Calculated properties

TiCu3 (P63/mmc) was studied in MACE-MPA-0 (machine-learned potential), where its heat of formation equals -0.04 eV per atom. Ta2Mo2Se5Te3 (P3m1) was studied in optB88-vdW (remark: doubtful: it includes the strain energy of another functional's geometry), where its heat of formation equals -0.52 eV per atom. PbCd3S4 (Cm) was studied in HSE06, where its heat of formation equals -0.65 eV per atom. Within PBEsol, Sr3PN (Cm) is found to have a heat of formation of -0.73 eV per atom. KAgF2 (R-3m) was studied in PBEsol, where its heat of formation equals -1.78 eV per atom. Within MACE-MPA-0 (machine-learned potential), Sn4Se3S3 (P2/m) (remark: doubtful: it includes the strain energy of another functional's geometry) is found to have a heat of formation of -0.34 eV per atom. Within LDA, Sr2Au4ZnAgAl4 (C2/m) (remark: doubtful: it includes the strain energy of another functional's geometry) is found to have a heat of formation of -0.55 eV per atom. Within vdW-DF2, Cu3Au-type Pt3Pb is found to have a heat of formation of -0.05 eV per atom. Sn4S3SeTe4 (P3m1) was studied in BEEF-vdW (remark: doubtful: it relaxed to a cell whose proportions differ from the given one's by over 8%), where its heat of formation equals -0.18 eV per atom. SrZrN2 (R-3m) was studied in HSE06 (remark: doubtful: it includes the strain energy of another functional's geometry), where its heat of formation equals -1.40 eV per atom. Rb2Zn2H4ClF (I4/mmm) was studied in r2SCAN+SOC, where its heat of formation equals -0.70 eV per atom. Ba3La (P-6m2) was studied in HSE06, where its heat of formation equals 0.13 eV per atom. Within r2SCAN-L, ScSb3Se4TeS (Pm) (remark: doubtful: it includes the strain energy of another functional's geometry) is found to have a heat of formation of -0.59 eV per atom. Within LDA, Y2La4Pd3Pt3 (I4/mmm) (remark: doubtful: it includes the strain energy of another functional's geometry) is found to have a heat of formation of -0.89 eV per atom. Within PBEsol, Li3VS3Se (R3m) is found to have a heat of formation of -1.06 eV per atom. CaRuIrAs2 (I-4m2) was studied in rev-vdW-DF2, where its heat of formation equals -0.58 eV per atom.